We ran the Wannier-Mott model (on r²SCAN's masses and permittivity) on tetragonal MgIn2GeN4 (I-42m, #121) (remark: by the Wannier-Mott model) and found that its binding energy of the lowest singlet exciton on G0W0's levels is 0.037 eV.